First-principles data

MgS2 (space group R-3m), sheared by +4.5% between the [0001] and [1-100] axes by PBEsol => mean distance to the nearest neighbour 2.247 Å, shortest distance from Mg to its first shell of neighbours 2.566 Å, longest distance from Mg to its first shell of neighbours 2.607 Å
Y3Sc3FeSb2 (space group Amm2), +2% uniaxial strain along [010], other dimensions held by r²SCAN => mean distance to the nearest neighbour 2.893 Å, shortest distance from Fe to its first shell of neighbours 2.655 Å, longest distance from Fe to its first shell of neighbours 2.909 Å
pyrochlore Cd2Os2O7, ε = -3% along [111], all other strain components zero by PBEsol => mean distance to the nearest neighbour 1.985 Å, shortest distance from Cd to its first shell of neighbours 2.158 Å, longest distance from Cd to its first shell of neighbours 2.192 Å
MoSi2 (space group P6222), fixed CrSi2 cell by PBE => mean distance to the nearest neighbour 2.467 Å, mean distance from the Mo site to its 10 nearest neighbours 2.518 Å
Ba2ZrSnO6 (space group P4/mmm), on the lattice of Ba2TiSnO6 by PBE => mean distance to the nearest neighbour 2.220 Å, mean distance from the Zr site to its 6 nearest neighbours 2.062 Å
tetragonal WO3 (space group P4/nmm), (110)-plane biaxial strain: -3%, cell clamped out of plane by PBE => mean distance to the nearest neighbour 1.816 Å, longest distance from W to its first shell of neighbours 1.908 Å
AgInCuSn (space group Pm), -3% uniaxial strain along [001], other dimensions held by PBEsol => mean distance to the nearest neighbour 2.689 Å, shortest distance from Ag to its first shell of neighbours 2.676 Å, longest distance from Ag to its first shell of neighbours 3.295 Å
perovskite EuTiO3 (space group Pm-3m), fixed LaTiO3 cell by PBEsol => mean distance to the nearest neighbour 2.115 Å, mean distance from the Eu site to its 12 nearest neighbours 2.763 Å
Ga6P5As (space group P3m1), fixed In6P5As cell by PBE => mean distance to the nearest neighbour 2.584 Å, mean distance from the Ga site to its 4 nearest neighbours 2.596 Å
Ba3Bi2O6 (space group I4/mmm), fixed Ba3In2O6 cell by PBEsol => mean distance to the nearest neighbour 2.260 Å, mean distance from the Bi site to its 5 nearest neighbours 2.182 Å
α-NiS (space group P63/mmc), ε = +1.5% along [1-100], all other strain components zero by PBE => mean distance to the nearest neighbour 2.382 Å, shortest distance from Ni to its first shell of neighbours 2.382 Å, longest distance from Ni to its first shell of neighbours 2.596 Å
Ag5SnPbO6 (space group P312), ε = -2.25% along [11-20], all other strain components zero by r²SCAN => mean distance to the nearest neighbour 2.143 Å, shortest distance from Sn to its first shell of neighbours 2.085 Å, longest distance from Sn to its first shell of neighbours 2.092 Å
NaSi2N3 (space group Cmc21), sheared by +1.12% between the [100] and [001] axes by PBEsol => mean distance to the nearest neighbour 1.830 Å, shortest distance from Na to its first shell of neighbours 2.401 Å, longest distance from Na to its first shell of neighbours 2.593 Å
Sc2InAl3N6 (space group Cm), (001)-plane biaxial strain: -4.5%, cell clamped out of plane by r²SCAN => mean distance to the nearest neighbour 2.013 Å, shortest distance from N to its first shell of neighbours 1.947 Å, longest distance from N to its first shell of neighbours 2.379 Å
Ir4CoCu4Al7 (space group Cmm2), (100)-plane biaxial strain: -2.25%, cell clamped out of plane by LDA => mean distance to the nearest neighbour 2.470 Å, shortest distance from Al to its first shell of neighbours 2.453 Å, longest distance from Al to its first shell of neighbours 3.094 Å
Pb7S6Se (space group C2/m), ε = +2% along [001], all other strain components zero by r²SCAN => mean distance to the nearest neighbour 3.004 Å, shortest distance from Pb to its first shell of neighbours 2.997 Å, longest distance from Pb to its first shell of neighbours 3.079 Å
HfSnSe4, sheet, on the lattice of HfSnS4 by PBEsol => mean distance to the nearest neighbour 2.647 Å, height between the outermost atoms 3.286 Å, mean distance from the Se site to its 3 nearest neighbours 2.665 Å
GeTe, nanosheet by LDA => mean distance to the nearest neighbour 2.697 Å, height between the outermost atoms 3.015 Å, lattice constant a 4.137 Å, lattice constant b 4.238 Å, mean distance from the Ge site to its 5 nearest neighbours 2.926 Å
CoBr2, nanosheet by PBEsol => mean distance to the nearest neighbour 2.527 Å, height between the outermost atoms 2.852 Å, lattice constant a 3.613 Å, mean distance from the Co site to its 6 nearest neighbours 2.527 Å
HfZr2TiO8 (space group C222), +3% shear strain between [010] and [100] by PBEsol => mean distance to the nearest neighbour 2.005 Å, shortest distance from Hf to its first shell of neighbours 2.066 Å, longest distance from Hf to its first shell of neighbours 2.075 Å
Rh6PtNi (space group P-6m2), fixed Co6PtNi cell by PBEsol => mean distance to the nearest neighbour 2.483 Å, mean distance from the Rh site to its 12 nearest neighbours 2.504 Å
Ag2PbGeTe4 (space group Ama2), (001)-plane biaxial strain: -2.4%, cell clamped out of plane by r²SCAN => mean distance to the nearest neighbour 2.696 Å, shortest distance from Pb to its first shell of neighbours 3.169 Å, longest distance from Pb to its first shell of neighbours 3.884 Å
Li2TiO3 (space group C2/c), (001)-plane biaxial strain: -2.4%, cell clamped out of plane by PBE => mean distance to the nearest neighbour 1.979 Å, shortest distance from O to its first shell of neighbours 1.964 Å, longest distance from O to its first shell of neighbours 2.255 Å
TlBiS2 (space group R-3m), fixed TlInS2 cell by PBEsol => mean distance to the nearest neighbour 2.822 Å, mean distance from the Bi site to its 6 nearest neighbours 2.763 Å